DFT results

InB3N4 [Pm] was studied in PET-MAD-S 1.6 (machine-learned potential), where its E$_{form}$ equals -0.62 eV per atom.
TaNiCu$_{2}$ [P4mm] was studied in RPA@r2SCAN, where its E$_{form}$ equals 0.01 eV per atom.
Within DFT-PBEsol, MgTiN$_{2}$ [I4$_{1}$/amd] is found to have an E$_{form}$ of -1.42 eV per atom.
Within DFT-PBEsol, SrCaMgTeO6 [Cm] is found to have an E$_{form}$ of -2.38 eV per atom.
Within WC, PbCdSnS$_{3}$ [P3m1] (remark: doubtful: it includes the strain energy of another functional's geometry) is found to have an E$_{form}$ of -0.51 eV per atom.
Within rVV10, Re2S3Te [Pm] is found to have an E$_{form}$ of -0.29 eV per atom.
Within DFT-HSE06, Na$_{3}$Au$_{2}$Br [P4/mmm] (remark: doubtful: it includes the strain energy of another functional's geometry) is found to have an E$_{form}$ of -0.63 eV per atom.
Within r2SCAN+rVV10, SrTl2O2 [R-3m] is found to have an E$_{form}$ of -1.68 eV per atom.